Computed values

| crystal | space group | method | result |
|---|---|---|---|
| Ba3Nb2O7 | I4/mmm, no. 139 | DFT (r2SCAN) | plasma energy 3.3 eV; root mean square Fermi speed 0.53 ×10⁶ m/s; states of both spins at Fermi level 0.22 per eV per atom; electron phonon coupling lambda 0.20; transport electron phonon coupling 0.25; phonon energy below which half of the transport coupling lies 42 meV |
| AsNb | P-6m2, no. 187 | DFT (r2SCAN) | plasma energy 2.0 eV; root mean square Fermi speed 0.38 ×10⁶ m/s; coupling weighted logarithmic mean phonon energy 18 meV; coupling weighted root mean square phonon energy 24 meV; lambda times mean square phonon energy 46 meV²; phonon energy below which half of lambda lies 23 meV |